[r²SCAN with spin–orbit coupling] triclinic BaCu₂S₃SeSn (space group P1) (remark: The undoped crystal's own electrons and holes change the coefficient by 10 μV/K or more up to 10¹⁸ per cm³ at 900 K, and the second set's often at heavier doping and lower temperature too. Those values hang on the gap, and on giving electrons and holes the same relaxation time. r2SCAN usually makes a gap too narrow. HSE06 gives these bands a gap of 1.97 eV): undoped electrical conductivity over relaxation time at 600 K = 9.3e-05 ×10¹⁸ per Ω m s, undoped electrical conductivity over relaxation time at 900 K = 0.0068 ×10¹⁸ per Ω m s